DFT results

- the gas-phase ligand exchange Ni(CH2CHCH2)Cp + SiF4 → NiCpF + SiF3CH2CHCH2: transition-state theory with Eckart tunneling on ωB97M-V//ωB97X-D3(BJ) (remark: not checked against measurements; needs a change of spin, so may be far slower; another path, which needs no crossing of spins, may set the rate) log10 of the rate constant in cm³ molecule⁻¹ s⁻¹ (100 °C, triplet path, high-pressure limit) -27.1, log10 of the rate constant in cm³ molecule⁻¹ s⁻¹ (200 °C, triplet path, high-pressure limit) -24.2, log10 of the rate constant in cm³ molecule⁻¹ s⁻¹ (300 °C, triplet path, high-pressure limit) -22.4, log10 of the rate constant in cm³ molecule⁻¹ s⁻¹ (400 °C, triplet path, high-pressure limit) -21.0
- the reaction HCHO* → CH2* + O* on Mo(110) precovered with 10.7 F per nm², 1.12 nm² cell: r²SCAN+rVV10//rev-vdW-DF2 (remark: the same calculation in rev-vdW-DF2 missed its lab check on clean surfaces' barriers; the layer rearranges into a higher form than its reference, and a lower one may exist; the layer has a lower arrangement that the search missed) activation barrier from the adsorbed reactant 0.54 eV, reverse activation barrier from the separately adsorbed products 2.24 eV
- monoclinic HfO2 [P21/c], Br on O's site, charge +2, spin 1/2, on the O site with 3 Hf at a mean 2.08 Å, about C1 symmetry, nucleus: Hf with 7 O at 2.06 to 2.31 Å and 1 Br at 2.86 Å, 2.17 Å from the atom with the most spin: PBEsol on HSE06 geometries (remark: this charge is never the stable one; the isotropic part lacks core polarization) isotropic ¹⁷⁷Hf hyperfine coupling a -8.39 MHz, axial ¹⁷⁷Hf hyperfine coupling b (A∥ = a + 2b) -0.26 MHz
- amorphous indium zinc oxide with an atomic In:Zn ratio of 2:1, O atom (bonded to 4 In; 3.76 Å from the defect) at an O vacancy (charge +2; the missing O was bonded to 3 In and 1 Zn; nearest metals In at 2.0 Å, Zn at 2.4 Å, In at 2.5 Å, In at 2.6 Å and Zn at 3.2 Å): r²SCAN (remark: such values missed their lab check; a learned potential made the glass) quadrupole coupling C_Q of ¹⁷O 2.41 MHz, field-gradient asymmetry η 0.00
- a-SiO2 surface at a coverage of 4.1 OH/nm², band of the symmetric N-C stretch of CH3 bonded to N (2 modes per cell) at the reacting site before the step O-H* + O-Hf(C5H5)(NMe2)2* → (O)2Hf(C5H5)(NMe2)* + HNMe2 (earlier: HfCp(NMe2)3 binds at O-H and loses NMe2 as HNMe2), supercell cross-section 1.5 nm²: r²SCAN+rVV10 (remark: one small patch, and a learned potential made the glass) mean length of the stretching bonds 1.461 Å, Cartesian force constant between the bond's two atoms (along the bond) 18.9 eV/Å², share of the named motion in the band 67 %
- rhombohedral Bi2Te3, tantalum in an interstitial position: r²SCAN+rVV10 with HSE06 band edges (remark: a lower state may be missing; a charge may not be stable; such peaks were too low in GaN; this method missed its lab check on levels) emission peak if radiative (electron capture at charge +4) 0.49 eV
- electron-impact ionization of Nb(tBu)F4 in the gas phase with cleavage to tBu⁺ + neutral NbF4, leaving 2 free electrons: PBE0-D3(BJ)//ωB97X-D3(BJ) (remark: not checked against measurements) thermochemical threshold energy at 0 K 8.63 eV
- the reaction SiH2I2* → SiH2I* + I* on Si-terminated C54-TiSi2(111) precovered with 4.4 CH3CH(CH3)O per nm², 1.36 nm² cell: r²SCAN+rVV10//rev-vdW-DF2 (remark: the same calculation in rev-vdW-DF2 missed its lab check on clean surfaces' barriers; the layer has a lower arrangement that the search missed; the surface itself rearranges; counts from the reactant's rearranged layer; the top may be too high, as its layer is in a higher form than the reactant's; the search may have missed a lower arrangement of the layer; getting through the layer probably has a higher barrier; no saddle, and the path may rise further) energy of the proposed path's top relative to the gas-phase reactant 0.92 eV